δ′-NbN(11$\bar{2}$0) slab (No. 194), 9.0 Å thick by vdW-DF-cx => vacuum work function 3.7 eV [experiment: NbN (phase not stated): work function 3.92 eV]
orthorhombic MgScGe$_{2}$(010) slab (No. 38), 4.0 Å thick by DFT (PBEsol) => vacuum work function 4.2 eV
MoS$_{2}$, In atom occupying a Mo lattice site in a sheet, sublattice concentration 1/12 by DFT (PBEsol) => vacuum work function 5.6 eV
TiSi (Cmmm), (100) surface, 9.1 Å film by DFT (r2SCAN) => vacuum work function 3.9 eV
C49-TiSi$_{2}$(100) slab, 7.0 Å thick by DFT (PBE) => vacuum work function 4.3 eV [experiment: TiSi2 (Fddd): work function 3.95 eV]
cubic InBi(110) slab (No. 216), 14.5 Å thick by DFT (PBE) => vacuum work function 4.1 eV
TiMoN2 (P-3m1), (10-10) surface, 9.9 Å film by DFT (PBEsol) => vacuum work function 4.3 eV
LiAg2 (P2/m), (001) surface, 6.7 Å film by PBE+D3 => vacuum work function 4.0 eV
orthorhombic FeNiB(110) slab (No. 69), 3.6 Å thick by DFT (r2SCAN) => vacuum work function 4.5 eV
SrCo2As2 (I4/mmm), (101) surface, 7.4 Å film by DFT (r2SCAN) => vacuum work function 4.0 eV
cubic MnCrGe$_{2}$(110) slab (No. 225), 8.2 Å thick by DFT-LDA => vacuum work function 4.8 eV
monoclinic HfTiMo$_{2}$C$_{4}$(010) slab (No. 12), 4.7 Å thick by DFT (r2SCAN) => vacuum work function 4.0 eV